At the SevenNet-0 (machine-learned potential) level, yttrium-site lutetium (LuY) in ThSi2-type YSi2 [I4_1/amd] (substituted fraction x = 1/10) shows a substitution energy of 0.32 eV.